According to DFT (r2SCAN), CoSr3ON2 (P4/mmm, tetragonal) has an average Bader volume of Sr of 17.8 Å^3, an average Bader volume of Co of 19.6 Å^3, an average Bader volume of O of 18.2 Å^3 and an average Bader volume of N of 17.8 Å^3.